r2SCAN with HSE06 band edges gives an ErAs/6H-SiC(0001) Schottky junction (remark: this method failed its lab check; 4f levels left out) an n-type SBH of 1.49 eV and a p-type SBH of 1.42 eV. r2SCAN+rVV10 gives orthorhombic Ba2ZnSb2(011)/rhombohedral CaGa2As2(11-20) an ideal work of separation (W_sep) of 0.97 J/m2, a shortest nearest-neighbour distance across the interface of 2.61 Å and an interface dipole potential of 0.00 eV. hybrid DFT (HSE06) predicts that cubic ZnSe(110)/tetragonal AgInS2(110) (remark: not checked against measurements) has an Ev(ZnSe) - Ev(AgInS2) of 0.06 eV and an Ec(ZnSe) - Ec(AgInS2) of 0.94 eV. r2SCAN+rVV10 predicts that the Al-terminated AlB2(10−14)–Sn(100) interface has a separation work of 1.25 J/m2, a W_adh (upper limit 2 × metal surface energy) of 1.19 J/m2, a wetting angle of 0 deg and an interfacial separation of 2.01 Å. r2SCAN+rVV10 predicts that tetragonal SrMoO4(001)/cubic LaN(100) has an ideal work of separation (W_sep) of 0.79 J/m2, a shortest nearest-neighbour distance across the interface of 2.56 Å and an interface dipole potential of 0.53 eV. r2SCAN+rVV10 predicts that monoclinic Ta2Se3(10-1)/orthorhombic Sr2PdO3(001) (remark: this method failed a lab check: work of separation) has an ideal work of separation (W_sep) of 0.51 J/m2. r2SCAN+rVV10 predicts that Pnma TiSi(210) on Pmc21 AlGaN2(010) [wurtzite (10-10)] (remark: this method failed a lab check: work of separation) has an ideal work of separation (W_sep) of 2.11 J/m2. r2SCAN+rVV10 with HSE06 band edges predicts that the AlF3(10−10)–Al(001) interface has an n-type SBH of 2.09 eV. r2SCAN+rVV10 with HSE06 band edges predicts that P4/mmm TiAlN2(001) [rock salt (100)] on R3m InGaZnO4(11-20) (remark: this method failed a lab check: a barrier's change between two metals on one substrate) has an n-type SBH of -0.21 eV and a p-type SBH of 3.20 eV. r2SCAN with HSE06 band edges gives crystalline Nb3Mo on amorphous HfSiO4 with 7 O/nm² between them (remark: a learned potential made the glass; doubtful) a p-type SBH of 4.231 eV. r2SCAN+rVV10 predicts that Pbam PbZrO3(001) on Pbcn Rh2S3(100) has an ideal work of separation (W_sep) of 1.04 J/m2, a shortest nearest-neighbour distance across the interface of 2.19 Å and an interface dipole potential of -1.59 eV. r2SCAN+rVV10 with HSE06 band edges predicts that hexagonal MoTe2(0001)/InSe(0001) (P6_3/mmc) has an Ev(MoTe2) - Ev(InSe) of 0.54 eV and an Ec(MoTe2) - Ec(InSe) of 0.62 eV. hybrid DFT (HSE06) gives Si(110)/CoSi2(110) heterointerface with B atoms occupying Si sites (impurity sheet density 1.59×10¹⁴ cm⁻²) (remark: another sort of site lies lower; an idealized interface; the same calculation in r2SCAN failed its lab check) an electron barrier change due to interface doping, ΦBn(doped) − ΦBn(clean) of 0.54 eV. r2SCAN+rVV10 with HSE06 band edges gives a L10 NbIr(101) contact to rock-salt CdO(100) (remark: this method failed a lab check: a barrier's change between two metals on one substrate) an n-type SBH of -1.26 eV and a p-type SBH of 2.13 eV. r2SCAN with hybrid band edges gives amorphous Ga0.9Si0.1O1.55 deposited on GaN (remark: a learned potential made the glass; this method failed a lab check: barrier for electrons) an electron injection barrier of 0.651 eV. r2SCAN+rVV10 predicts that P4/mmm MnAl(201) on P63/mmc BN(0001) (remark: this method failed a lab check: work of separation) has an ideal work of separation (W_sep) of 0.37 J/m2. r2SCAN+rVV10 with HSE06 band edges predicts that a L10 MnPt(001) contact to cubic ZnGa2O4(100) (remark: this method failed a lab check: a barrier's change between two metals on one substrate) has an n-type SBH of 1.02 eV and a p-type SBH of 3.40 eV. r2SCAN+rVV10 gives hexagonal NdGa2(0001)/cubic GaP(110) a shortest nearest-neighbour distance across the interface of 2.67 Å and an interface dipole potential of -2.02 eV. r2SCAN with HSE06 band edges gives an α-FeSi2/Si(111) Schottky junction, with Al segregated at the interface (remark: this method failed its lab check) an n-type SBH of 0.66 eV and a p-type SBH of 0.46 eV. r2SCAN with hybrid band edges gives amorphous Ti0.6Zn0.4O1.6 deposited on GaN (remark: a learned potential made the glass) a hole injection barrier of 0.86 eV. r2SCAN+rVV10 predicts that cubic LaSn3(100)/C49 ZrSi2(010) has an ideal work of separation (W_sep) of 2.18 J/m2, a shortest nearest-neighbour distance across the interface of 2.76 Å and a work function of LaSn3 minus that of ZrSi2 of 0.20 eV. DFT (r2SCAN) predicts that RhSi on Ga2AsP(110) has a specific interface energy γi of 1.28 J/m2. r2SCAN+rVV10 predicts that P42/mnm SnO2(100) on Pmn21 Cu2MgSiS4(110) has an ideal work of separation (W_sep) of 0.44 J/m2, a shortest nearest-neighbour distance across the interface of 2.02 Å and an interface dipole potential of 0.84 eV. r2SCAN+rVV10 gives cubic GaP(110)/tetragonal Ga2AsP(100) [zincblende (110)] (remark: not checked against measurements) an Ev(GaP) - Ev(Ga2AsP) of -0.33 eV and an Ec(GaP) - Ec(Ga2AsP) of 0.06 eV. HSE06 + SOC gives GaAs/Al0.25Ga0.75As0.9375P0.0625 on GaAs(001) an Ec(Al0.25Ga0.75As0.9375P0.0625) - Ec(GaAs) of 0.200 eV, an Ev(GaAs) - Ev(Al0.25Ga0.75As0.9375P0.0625) of 0.168 eV, a calculated band gap of GaAs of 1.304 eV and a calculated band gap of Al0.25Ga0.75As0.9375P0.0625 of 1.672 eV. DFT (r2SCAN) gives Tl3Pd on amorphous Al2O3 (remark: a learned potential made the glass; this method failed a lab check: effective work function on HfO₂) an effective gate work function φm,eff of 3.821 eV. r2SCAN with HSE06 band edges predicts that NbPt on amorphous HfO2 (remark: a learned potential made the glass; doubtful) has a p-type SBH of 3.817 eV. DFT (r2SCAN) predicts that the amorphous-SiO2/mostly crystalline HfO2 interface with an oxide layer of Ba and La in a 50:50 ratio (remark: a learned potential made the glass) has a threshold voltage shift ΔVth of -1.017 V, an added thickness of 3.024 Å and a formation energy E_f per cation (crystalline oxide reference) of -1.061 eV. r2SCAN+rVV10 predicts that cubic YN(100)/orthorhombic GeAsSe(001) has an ideal work of separation (W_sep) of 0.58 J/m2, a shortest nearest-neighbour distance across the interface of 3.06 Å and an interface dipole potential of -0.38 eV. r2SCAN with HSE06 band edges gives Nb6C5 on 3C-SiC(001) (remark: this method failed its lab check) an n-type SBH of 0.27 eV and a p-type SBH of 1.95 eV. r2SCAN+rVV10 predicts that P42/nmc ZrO2(001) on P42/mnm MoO2(001) (remark: this method missed its lab check) has a total (electronic + ionic) dielectric constant of the film's bulk phase along the interface normal of 18.1 and a surface-normal component of the film material's bulk electronic dielectric tensor of 4.73. r2SCAN+rVV10 with HSE06 band edges gives a fcc Pd(111) contact to rhombohedral Ga7Te10(01-12) (remark: this method failed a lab check: a barrier's change between two metals on one substrate) an n-type SBH of 0.89 eV and a p-type SBH of 0.59 eV.